Computed values

r2SCAN predicts that Nb6AuIn [No. 53] has a magnetization M of 0.00 μB per atom.
r²SCAN+rVV10 predicts that BaCd4S5 [P-4m2] has a magnetization M of 0.00 μB per atom.
r2SCAN gives W2ReTc [No. 131] a magnetization M of 0.00 μB per atom.
r2SCAN predicts that YIn5O2 [P-3m1] has a magnetization M of 0.00 μB per atom.
r²SCANh gives BaTiOF4 [No. 7] a magnetization M of 0.00 μB per atom.
PBEsol predicts that YTh3N5 [No. 63] has a magnetization M of 0.00 μB per atom.
r2SCAN predicts that HgZn10Pb [No. 141] has a magnetization M of 0.00 μB per atom.
r2SCAN gives W2Si3O12 [No. 15] a magnetization M of 0.00 μB per atom.
r2SCAN predicts that Zr3TeSe2 [P-62m] has a magnetization M of 0.00 μB per atom.
r²SCAN+U gives KBa2FeGe2O8 [P-3m1] a magnetization M of 0.00 μB per atom.
r2SCAN gives CoSbTe [P213] a magnetization M of 0.00 μB per atom.
r2SCAN gives KTiPtAuSb2 [No. 160] a magnetization M of 0.00 μB per atom.
r²SCAN+D4 gives ZrNb2 [No. 129] a magnetization M of 0.00 μB per atom.
PBEsol gives YNi2CuBe2 [No. 65] a magnetization M of 0.00 μB per atom.
HSE06 predicts that Ba2Pb [No. 225] has a magnetization M of 0.00 μB per atom.
r2SCAN gives LiHg2 [No. 180] a magnetization M of 0.00 μB per atom.